| Compound | Symmetry | Theory | Remark | Highest phonon wavenumber at q = 0 (without LO–TO splitting) [cm⁻¹] |
|---|---|---|---|---|
| CeOsSi3 | I4mm | MACE-MPA-0 (machine-learned potential) | without LO-TO splitting | 389 |
| In₆As₅Sb | Pmm2, no. 25 | GFN1-xTB (tight binding) | without LO-TO splitting | 232 |